Task: estimate the DFT (PBEsol) result for Cd4GeSiO8 in P2/m (on the lattice of Cd4SnSiO8) (remark: doubtful).
Answer: m$_{h}$* (harmonic average over directions) 4.582 m₀

Q: What does EAM (force field) give for TaCo$_{6}$Ag$_{5}$ in #65 (remark: doubtful: it relaxed to a cell whose proportions differ from the given one's by over 8%)?
A: The B$_{0}$ is 151 GPa.

Task: estimate the r2SCAN meta-GGA result for Hf$_{3}$Zr$_{3}$PtSb$_{2}$ in #189 (-0.5% biaxial strain in the (11-20) plane).
Answer: D(E) averaged from about 0.2 eV below to about 0.2 eV above E$_{F}$ 0.542 states/eV per atom, elastic strain energy 0.749 meV/atom and avg. in-plane stress (+ = tension) -1.138 GPa

Task: estimate the HSE06 hybrid DFT result for CsOsBr6 in R-3m.
Answer: a-axis length 7.385 Å, cell length c 19.92 Å, ρ 4.248 g/cc, average distance from each atom to its closest neighbor 2.671 Å, minimum first-shell coordination distance d$_{min}$ of Cs 4.155 Å and longest Cs–neighbour distance in the first coordination sphere 4.155 Å

Task: estimate the r2SCAN meta-GGA result for TaTiPtAl$_{3}$ in #164 (P-3m1 order with 25% unlike pairs).
Answer: volume 15.4 Å3/atom

Q: What does r2SCAN meta-GGA give for Ag$_{2}$ZnAsSeS$_{3}$ in #8 (Cm order with 67% unlike pairs)?
A: The ρ is 4.815 g/cc and the average distance from each atom to its closest neighbor is 2.400 Å.

Task: estimate the HSE06 hybrid DFT result for SrGe2Se3 in Immm (on the lattice of SrSn2Se3).
Answer: average distance from each atom to its closest neighbor 2.941 Å and mean distance between the germanium site and the 6 closest atoms 3.012 Å

Q: What does TASK give for Cs$_{2}$LiAlH$_{6}$ in #225 (on the lattice of Rb2LiAlH6)?
A: The m$_{h}$* (harmonic average over directions) is 0.915 m₀ and the median optical excitation energy is 9.853 eV.

Task: estimate the DFT (PBEsol) result for ZrCoSi in #62 (-1.2% biaxial strain in the (010) plane).
Answer: volume 14.2 Å3/atom

Q: What does PET-MAD-S 1.6 (machine-learned potential) give for Cd5Cu3 in I4mm?
A: The Voigt–Reuss–Hill shear modulus is 11.81 GPa, the polycrystalline Young's modulus (Hill) is 33.77 GPa, the elastic constant C$_{11}$ is 129.2 GPa, the elastic constant C$_{12}$ is 44.17 GPa, the elastic constant C$_{13}$ is 77.85 GPa and the elastic constant C$_{33}$ is 77.01 GPa.

Task: estimate the HSE12 result for Pb$_{5}$Ge$_{6}$C in #6 (on the lattice of Sn5Ge6C).
Answer: computed E$_{g}$ 0.00 eV

Q: What does PET-OMat-S (machine-learned potential) give for NbTaCo$_{10}$ in #149 (at 1.5 GPa)?
A: The volume is 11.7 Å3/atom.

Task: estimate the PET-OMAD-S (machine-learned potential) result for Ag$_{2}$CaI$_{4}$ in #12.
Answer: volume 35.4 Å3/atom

Q: What does r2SCAN+D3(BJ) give for C$_{4}$H$_{5}$N$_{3}$O$_{5}$ in #2 (remark: doubtful)?
A: The CBM effective mass is 4.84 m₀.

Q: What does DFT-LDA give for V2IrNi2Si4 in P3m1?
A: The D(E) averaged from about 0.2 eV below to about 0.2 eV above E$_{F}$ is 0.624 states/eV per atom, the degree of spin polarisation around E$_{F}$ is 22.61 % and the maximum local spin moment is 0.500 μB.

Task: estimate the HSE12 result for WCo$_{2}$Zn in #123.
Answer: Debye temperature Θ$_{D}$ from the average sound velocity 458.3 K